Computed values

When the magnesium-iron pair (Mg_Ga–Fe_Ga) in monoclinic Ga2O3 (charge +1, spin 3/2, on the Ga site with 6 O at a mean 2.00 Å and the Ga site with 6 O at a mean 2.00 Å, about C1 symmetry, nucleus: O with 1 Fe at 1.86 Å and 2 Ga at 1.89 to 1.91 Å, 1.86 Å from the atom with the most spin) is calculated with PBEsol on HSE06 geometries (remark: the ground state is unsure), the ¹⁷O isotropic hyperfine coupling constant is -4.35 MHz, the ¹⁷O dipolar hyperfine coupling T (A∥ = a_iso + 2T) is -5.84 MHz, the e²qQ/h for ¹⁷O is 6.02 MHz and the ∫(ρ↑ − ρ↓) dV over the atom's Voronoi cell is 0.107 electrons.